HSE06 (VASP, on a learned potential's structure, mesh: 2) predicts that B hopping along Si⁰-Si¹⁺-O at a Si(110)/SiO2 interface, model A (entry 18: Si-Si 2.39 Å, Si-O-Si 139°) at -1.2% strain has a migration barrier of 1.61 eV.
r²SCAN (VASP, on a learned potential's structure) predicts that the S hop at Si(110)/SiO₂ (interface model A, path Si¹⁺-O-Si⁴⁺, across #28, Si-O-Si = 150°) has a migration barrier of 1.73 eV.
r²SCAN (VASP, on a learned potential's structure, mesh: 2) gives Si hopping along Si⁰-Si²⁺-O at a Si(110)/SiO2 interface, model D (entry 5: Si-Si 2.35 Å, Si-O-Si 123°) at -0.1% strain a migration barrier of 1.81 eV.
HSE06 (CP2K, on relaxed structures, arrangements: 3, mesh: 1, test path: True) predicts that F migration along O-Si⁴⁺-O in a-SiO₂ (charge state -1, model E, site 31, Si-O-Si angles 120° and 120°) has a migration barrier of 1.92 eV.
HSE06 predicts that Ge hopping along Si²⁺-O-Si³⁺ at a Si(110)/SiO2 interface, model D (across 12: Si-O-Si 134°) at -0.1% strain has a migration barrier of 0.75 eV.